Simulation summary

- Heusler SnTiFe$_2$: DFT-PBE formation enthalpy -0.26 eV per atom
- TcSb [Pnma]: DFT-r2SCAN magnetic moment per atom 0.00 μB/atom
- rhombohedral Mg$_2$GeSiO$_6$ [R3, #146]: DFT-r2SCAN magnetic moment per atom 0.00 μB/atom
- orthorhombic Al$_2$Mg$_2$CaSr [Imm2, #44]: DFT-r2SCAN formation enthalpy -0.19 eV per atom
- cubic Mn$_3$Se$_4$ [Fd-3m, #227]: DFT-r2SCAN formation enthalpy -0.80 eV per atom
- Sc2FeSi2 [Immm]: DFT-r2SCAN formation enthalpy -0.67 eV per atom
- trigonal Rb$_3$P$_2$Br$_9$ [P-3m1, #164]: DFT-HSE06 theoretical electronic band gap 2.04 eV
- cubic AuPd [Pm-3m, #221]: DFT-r2SCAN V/N 16.3 Å^3/atom
- tetragonal PdBa$_3$Br$_4$ [I4/mcm, #140]: DFT-HSE06 theoretical direct band gap 1.33 eV
- La2Hf4O11 [R-3c]: r2SCANh formation enthalpy -3.80 eV per atom
- hexagonal Ba$_3$IrC$_3$N$_3$ [P-6, #174]: DFT-r2SCAN magnetic moment per atom 0.09 μB/atom
- triclinic Fe$_2$Na$_3$N$_4$ [P-1, #2]: DFT-r2SCAN largest site-resolved magnetic moment 2.25 μB, magnetization 0.00 T, E(lowest non-FM order) − E(FM) -218 meV per magnetic atom